Relaxed structures from a DFT study of Er on Hf's site in HfZrO4 (P21)

They can include metastable forms and reference structures, such as a clean host or a free molecule. Learned potentials proposed many of the starting structures, and made any amorphous part.

A periodic cell (ErHf15O64Zr16, charge -1), relaxed in HSE06 with forces of up to 0.13 eV/Å left:
96
Lattice="-0.0046 0 10.5321 10.0993 0 5.2652 -0.0023 10.1551 5.266" pbc="T T T"
O 2.223 0.788 1.993
Zr 1.181 2.546 2.466
Zr 3.866 0.017 2.803
O 2.88 3.273 3.352
O 0.201 1.273 3.868
O 5.235 1.283 3.853
O 0.182 6.329 3.852
O 0.184 3.809 4.062
O 2.885 0.729 4.594
O 7.901 0.732 4.559
O 2.87 5.797 4.562
Hf 3.872 2.543 5.096
Hf 1.18 0.005 5.43
Hf 1.179 5.074 5.437
O 2.184 3.262 5.965
O 7.244 3.279 5.966
O 2.211 8.209 6.02
O 4.864 1.282 6.478
O 9.838 1.328 6.546
O 4.855 6.348 6.473
O 4.872 3.815 6.678
O 2.161 0.716 7.199
O 7.207 0.702 7.193
O 2.145 5.741 7.217
O 7.215 5.794 7.192
Zr 1.18 2.544 7.732
Zr 6.246 2.548 7.726
Zr 1.177 7.612 7.726
Zr 6.215 7.628 7.73
Zr 3.881 0.031 8.073
Zr 8.932 0.013 8.05
Zr 3.86 5.082 8.067
Zr 8.916 5.083 8.061
O 2.88 3.273 8.6
O 7.936 3.254 8.6
O 2.867 8.347 8.624
O 7.878 8.336 8.609
O 0.106 1.317 9.053
O 5.302 1.29 9.114
O 0.167 6.351 9.124
O 5.223 6.359 9.119
O 0.187 3.822 9.329
O 5.243 3.827 9.318
O 0.185 8.894 9.317
O 5.229 8.893 9.326
O 7.928 0.727 9.827
O 2.982 0.801 9.773
O 2.858 5.821 9.829
O 7.904 5.806 9.82
Hf 3.883 2.548 10.354
Hf 8.927 2.534 10.362
Hf 3.864 7.628 10.365
Hf 8.916 7.612 10.358
Hf 6.229 0.01 10.691
Hf 1.171 5.089 10.706
Hf 6.223 5.084 10.704
Hf 6.224 10.153 10.702
O 2.196 3.288 11.236
O 7.243 3.279 11.233
O 2.178 8.347 11.248
O 7.222 8.34 11.232
O 4.882 1.289 11.737
O 9.914 1.271 11.722
O 9.901 6.326 11.734
O 4.855 6.354 11.738
O 9.915 3.802 11.949
O 4.862 8.888 11.942
O 4.882 3.824 11.956
O 9.867 8.836 11.97
O 7.218 0.729 12.447
O 2.166 5.805 12.462
O 7.219 5.803 12.455
Zr 6.233 2.55 12.999
Zr 1.159 7.637 13.001
Zr 6.228 7.629 12.996
Zr 3.857 5.083 13.33
Zr 8.912 5.081 13.33
O 7.914 3.276 13.874
O 7.907 8.336 13.881
O 2.847 8.367 13.898
O 5.226 6.353 14.379
O 0.109 8.833 14.505
O 5.235 3.817 14.592
O 5.232 8.899 14.58
O 7.902 5.816 15.091
Hf 8.925 2.531 15.628
Hf 3.869 7.612 15.622
Hf 8.913 7.63 15.617
Er 1.189 10.149 15.931
Hf 6.224 5.079 15.965
O 7.227 8.352 16.503
O 9.901 6.366 17.007
O 9.927 3.842 17.207
O 4.858 8.9 17.205
O 9.9 8.896 17.181
Zr 8.903 10.154 18.581

A periodic cell (ErHf15O64Zr16, net moment 1 μB), relaxed in HSE06 with forces of up to 0.12 eV/Å left:
96
Lattice="-0.0046 0 10.5321 10.0993 0 5.2652 -0.0023 10.1551 5.266" pbc="T T T"
O 2.243 0.779 2.143
Zr 1.161 2.586 2.491
O 2.878 3.283 3.37
O 0.206 1.278 3.9
O 5.204 1.29 3.853
O 0.187 6.337 3.856
O 0.183 3.816 4.057
O 2.811 0.743 4.521
O 7.902 0.739 4.569
O 2.874 5.801 4.556
Hf 3.913 2.628 5.105
Hf 1.185 5.081 5.437
O 2.193 3.27 5.964
O 7.24 3.278 5.961
O 2.229 8.231 6.03
O 4.826 1.275 6.439
O 4.859 6.342 6.47
O 9.859 1.334 6.567
O 4.872 3.82 6.666
O 2.175 0.723 7.127
O 7.198 0.707 7.192
O 2.15 5.746 7.212
O 7.221 5.791 7.186
Zr 1.18 2.553 7.73
Zr 6.251 2.552 7.723
Zr 1.189 7.61 7.731
Zr 6.238 7.604 7.728
Zr 3.969 10.115 8.019
Zr 3.879 0.025 8.072
Zr 8.927 0.013 8.052
Zr 3.863 5.092 8.07
Zr 8.922 5.093 8.065
O 2.879 3.273 8.599
O 7.936 3.255 8.599
O 2.89 8.332 8.618
O 7.884 8.332 8.615
O 0.119 1.315 9.061
O 5.292 1.288 9.095
O 0.172 6.344 9.122
O 5.227 6.362 9.122
O 0.191 3.819 9.324
O 5.248 3.828 9.306
O 0.171 8.885 9.317
O 5.23 8.9 9.327
O 7.934 0.731 9.827
O 2.964 0.799 9.777
O 2.86 5.812 9.832
O 7.907 5.806 9.817
Hf 3.885 2.555 10.344
Hf 8.92 2.547 10.363
Hf 3.854 7.62 10.366
Hf 8.92 7.612 10.368
Hf 6.243 0.001 10.671
Hf 1.168 5.086 10.703
Hf 6.221 5.087 10.7
Hf 1.052 10.131 10.741
Hf 6.225 10.153 10.707
O 7.236 3.275 11.233
O 7.223 8.349 11.231
O 2.17 8.368 11.241
O 2.189 3.26 11.251
O 4.875 1.269 11.717
O 9.908 6.328 11.735
O 4.854 6.35 11.737
O 9.869 1.273 11.754
O 4.876 3.815 11.949
O 9.921 3.803 11.94
O 4.858 8.889 11.939
O 9.871 8.839 11.98
O 7.224 5.802 12.448
O 7.194 0.71 12.457
O 2.167 5.807 12.457
Zr 6.237 2.544 12.989
Zr 1.161 7.629 13.005
Zr 6.227 7.628 12.989
Zr 8.885 0.006 13.344
Zr 3.862 5.091 13.317
Zr 8.917 5.078 13.321
O 7.918 3.267 13.869
O 7.9 8.343 13.878
O 2.841 8.372 13.895
O 5.229 6.356 14.372
O 0.115 8.842 14.519
O 5.25 3.834 14.58
O 5.227 8.9 14.573
O 7.908 5.813 15.081
Hf 8.931 2.538 15.631
Hf 3.871 7.603 15.614
Hf 8.904 7.61 15.607
Er 1.179 10.144 15.95
Hf 6.234 5.092 15.959
O 7.232 8.34 16.496
O 9.902 6.369 17.007
O 9.92 3.851 17.204
O 4.887 8.877 17.187
O 9.883 8.897 17.193

A periodic cell (ErHf15O64Zr16, charge +1), relaxed in DD-RSH-CAM with forces of up to 0.12 eV/Å left:
96
Lattice="-0.0046 0 10.5321 10.0993 0 5.2652 -0.0023 10.1551 5.266" pbc="T T T"
Zr 1.122 2.626 2.47
O 2.835 3.309 3.365
O 0.207 1.251 3.808
O 5.284 1.255 3.846
O 0.16 6.285 3.816
O 0.171 3.784 4.049
O 2.828 0.781 4.436
O 2.825 5.854 4.513
O 7.947 0.722 4.561
Hf 3.869 2.535 5.075
Hf 1.179 5.066 5.425
O 2.224 3.287 5.988
O 7.251 3.262 5.99
O 2.198 8.183 6.051
O 4.882 1.235 6.403
O 4.853 6.317 6.428
O 9.887 1.32 6.542
O 4.881 3.77 6.701
O 7.229 5.814 7.147
O 7.188 0.7 7.198
O 2.227 0.772 7.248
O 2.157 5.726 7.207
Zr 6.225 2.506 7.737
Zr 1.188 2.559 7.727
Zr 1.19 7.576 7.734
Zr 6.224 7.579 7.706
Zr 3.853 5.036 8.047
Zr 8.891 5.07 8.038
Zr 8.921 0.003 8.053
Zr 4.001 10.114 8.121
O 7.909 3.263 8.596
O 2.838 8.41 8.638
O 7.809 8.361 8.614
O 2.859 3.236 8.704
O 0.13 1.278 9.02
O 4.989 1.261 9.102
O 0.141 6.341 9.102
O 5.189 6.343 9.073
O 0.187 3.809 9.345
O 5.269 3.821 9.332
O 0.17 8.895 9.34
O 5.209 8.882 9.336
O 7.852 0.79 9.777
O 7.873 5.814 9.77
O 2.824 5.853 9.785
Hf 8.866 7.539 10.348
Hf 3.851 7.582 10.346
Hf 8.913 2.526 10.358
Hf 3.94 2.678 10.475
Hf 1.168 5.104 10.693
Hf 6.236 5.09 10.696
Hf 1.184 10.149 10.677
Hf 6.287 10.13 10.682
O 2.835 0.9 10.781
O 7.235 8.331 11.24
O 7.274 3.319 11.256
O 2.237 3.43 11.332
O 2.258 8.437 11.303
O 9.96 1.264 11.673
O 4.877 6.343 11.704
O 9.916 6.308 11.708
O 5.013 1.333 11.75
O 9.929 3.793 11.945
O 4.907 8.845 11.934
O 4.903 3.837 11.962
O 9.857 8.813 11.998
O 2.445 0.877 12.17
O 7.279 0.758 12.424
O 7.259 5.825 12.423
O 2.204 5.913 12.427
Zr 6.274 2.547 13
Zr 1.146 7.627 12.997
Zr 6.264 7.581 13.012
Zr 3.933 10.072 13.169
Zr 3.824 5.085 13.319
Zr 8.924 5.061 13.32
O 7.924 3.287 13.902
O 7.891 8.373 13.897
O 2.737 8.563 14.009
O 5.185 6.34 14.339
O 0.021 8.747 14.47
O 5.21 3.799 14.592
O 5.209 8.889 14.567
O 7.863 5.839 15.053
Hf 8.928 2.517 15.622
Hf 3.851 7.599 15.62
Hf 8.9 7.615 15.61
Hf 6.225 5.043 15.949
Er 1 9.983 15.871
Hf 6.221 10.145 15.95
O 7.246 8.391 16.51
O 9.912 6.373 16.986
O 9.93 3.85 17.212
O 4.872 8.889 17.205
O 9.932 8.893 17.178
Zr 8.895 10.127 18.539

A periodic cell (ErHf15O64Zr16, charge -1), relaxed in DD-RSH-CAM with forces of up to 0.21 eV/Å left:
96
Lattice="-0.0046 0 10.5321 10.0993 0 5.2652 -0.0023 10.1551 5.266" pbc="T T T"
O 2.253 0.815 1.976
Zr 1.184 2.533 2.468
Zr 3.864 0.002 2.803
O 2.856 3.298 3.369
O 0.185 1.264 3.845
O 5.217 1.275 3.829
O 0.165 6.318 3.828
O 0.164 3.8 4.084
O 7.88 0.752 4.542
O 2.85 5.817 4.545
O 2.865 0.749 4.577
Hf 3.868 2.529 5.098
Hf 1.184 5.059 5.435
O 2.204 3.281 5.982
O 7.263 3.299 5.984
O 2.235 8.225 6.043
O 4.882 1.272 6.457
O 9.854 1.324 6.53
O 4.875 6.34 6.451
O 4.889 3.806 6.702
O 2.184 0.739 7.181
O 7.229 0.725 7.177
O 2.168 5.763 7.201
O 7.239 5.819 7.175
Zr 1.184 2.529 7.734
Zr 6.249 2.532 7.728
Zr 1.183 7.597 7.728
Zr 6.219 7.613 7.732
Zr 8.931 0 8.046
Zr 3.877 0.017 8.07
Zr 3.857 5.068 8.065
Zr 8.912 5.068 8.059
O 2.855 3.298 8.617
O 7.913 3.278 8.617
O 2.843 8.372 8.643
O 7.851 8.36 8.625
O 0.087 1.31 9.03
O 5.285 1.279 9.09
O 0.15 6.341 9.101
O 5.204 6.352 9.096
O 5.226 3.82 9.339
O 0.166 8.885 9.338
O 5.209 8.885 9.348
O 0.167 3.814 9.351
O 2.967 0.826 9.748
O 7.911 0.747 9.809
O 2.838 5.842 9.813
O 7.884 5.825 9.802
Hf 3.88 2.537 10.357
Hf 8.923 2.519 10.364
Hf 3.858 7.614 10.368
Hf 8.909 7.596 10.358
Hf 1.176 5.074 10.705
Hf 6.229 5.07 10.704
Hf 1.181 10.145 10.694
Hf 6.229 10.138 10.701
O 7.24 8.36 11.249
O 2.216 3.31 11.254
O 7.263 3.3 11.251
O 2.197 8.367 11.267
O 4.902 1.282 11.715
O 9.933 1.263 11.701
O 4.875 6.346 11.716
O 9.92 6.317 11.712
O 4.901 3.817 11.981
O 9.933 3.794 11.973
O 9.881 8.822 11.995
O 4.88 8.879 11.966
O 7.242 0.753 12.43
O 2.189 5.832 12.447
O 7.243 5.827 12.438
Zr 6.237 2.535 13
Zr 1.159 7.624 13.004
Zr 6.232 7.615 12.998
Zr 3.853 5.07 13.329
Zr 8.909 5.067 13.328
O 7.891 3.3 13.89
O 2.822 8.392 13.915
O 7.884 8.363 13.897
O 5.209 6.344 14.355
O 0.084 8.817 14.518
O 5.216 3.809 14.614
O 5.212 8.892 14.602
O 7.883 5.837 15.073
Hf 8.919 2.516 15.631
Hf 3.864 7.597 15.624
Hf 8.909 7.616 15.618
Er 1.193 10.132 15.924
Hf 6.23 5.065 15.964
Hf 6.232 10.152 15.954
O 7.246 8.373 16.519
O 9.92 6.36 16.986
O 9.946 3.837 17.232
O 4.878 8.893 17.23
O 9.916 8.888 17.202
Zr 8.898 10.137 18.579

A periodic cell (ErHf15O64Zr16, net moment 1 μB), relaxed in DD-RSH-CAM with forces of up to 0.18 eV/Å left:
96
Lattice="-0.0046 0 10.5321 10.0993 0 5.2652 -0.0023 10.1551 5.266" pbc="T T T"
O 2.264 0.803 2.121
Zr 1.178 2.559 2.492
O 2.865 3.299 3.394
O 5.176 1.289 3.825
O 0.172 6.32 3.834
O 0.205 1.258 3.892
O 0.172 3.8 4.072
O 2.802 0.759 4.543
O 2.857 5.818 4.538
O 7.876 0.761 4.552
Hf 3.925 2.637 5.116
Hf 1.192 5.061 5.435
O 2.218 3.288 5.984
O 7.259 3.299 5.979
O 2.255 8.24 6.053
O 4.842 1.27 6.418
O 4.879 6.336 6.449
O 9.867 1.33 6.556
O 4.89 3.812 6.684
O 2.185 0.741 7.115
O 7.219 0.729 7.174
O 2.173 5.767 7.194
O 7.247 5.817 7.169
Zr 1.188 2.534 7.736
Zr 6.259 2.536 7.728
Zr 1.194 7.593 7.734
Zr 6.243 7.591 7.731
Zr 8.927 0.001 8.048
Zr 3.946 10.108 8
Zr 3.869 0.016 8.065
Zr 3.858 5.08 8.067
Zr 8.921 5.076 8.06
O 2.857 3.301 8.616
O 7.919 3.274 8.614
O 2.861 8.362 8.637
O 7.853 8.36 8.634
O 0.1 1.307 9.05
O 5.28 1.279 9.069
O 0.154 6.333 9.097
O 5.208 6.358 9.099
O 0.172 3.81 9.346
O 5.232 3.823 9.326
O 0.146 8.873 9.341
O 5.201 8.902 9.34
O 2.95 0.826 9.746
O 7.922 0.752 9.809
O 2.841 5.836 9.814
O 7.887 5.823 9.797
Hf 3.882 2.542 10.344
Hf 8.921 2.534 10.366
Hf 3.846 7.614 10.365
Hf 8.911 7.593 10.37
Hf 1.173 5.073 10.699
Hf 6.229 5.075 10.7
Hf 6.222 10.14 10.704
Hf 1.036 10.109 10.759
O 7.258 3.294 11.249
O 7.239 8.37 11.244
O 2.21 3.288 11.266
O 2.182 8.387 11.261
O 4.899 1.26 11.688
O 9.876 1.263 11.746
O 4.87 6.344 11.713
O 9.928 6.316 11.71
O 4.895 3.807 11.971
O 9.943 3.789 11.962
O 9.886 8.824 12.002
O 4.871 8.882 11.959
O 7.214 0.731 12.44
O 2.19 5.833 12.442
O 7.248 5.829 12.431
Zr 6.24 2.53 12.99
Zr 1.161 7.615 13.013
Zr 6.23 7.619 12.989
Zr 3.859 5.077 13.311
Zr 8.915 5.062 13.313
O 7.896 3.289 13.882
O 2.814 8.396 13.914
O 7.876 8.371 13.892
O 5.213 6.349 14.346
O 0.089 8.826 14.535
O 5.24 3.836 14.602
O 5.205 8.895 14.59
O 7.889 5.83 15.059
Hf 8.924 2.527 15.633
Hf 3.869 7.588 15.612
Hf 8.894 7.59 15.605
Er 1.196 10.134 15.947
Hf 6.248 10.142 15.927
Hf 6.245 5.084 15.959
O 7.251 8.36 16.511
O 9.922 6.362 16.986
O 9.944 3.843 17.228
O 4.904 8.871 17.206
O 9.893 8.887 17.216
Zr 8.874 10.148 18.615
